Calculated properties

HSE gives Cs2K2ZnBiSb (R3m) a mean electron mass of 0.23 electron masses.
HSE12s gives Hf2PtNiSi2 (R3m, #160) a mean electron mass of 0.92 electron masses.